* benzaldehyde adsorbed on Si0.5Ge0.5(100)-(2×1), with one H on each dimer atom, coverage 0.82 per nm², reacted: C7H7O (with H from the surface, on Si): r²SCAN+rVV10 (remark: not checked against measurements; one random arrangement of the alloy; other products may be lower) adsorption energy of the reacted state relative to the gas-phase molecule (negative if exothermic) -1.77 eV
* H2O2 adsorbed on bare Rh(111), coverage 1.01 per nm², reacted: split into O (on Rh) and OH2 (on Rh), 1 O-O and 1 O-H bonds opened and 1 O-H bond formed: vdW-DF2 (remark: the same calculation in r2SCAN+rVV10 missed its lab check; other products may be lower) adsorption energy of the reacted state relative to the gas-phase molecule (negative if exothermic) -3.40 eV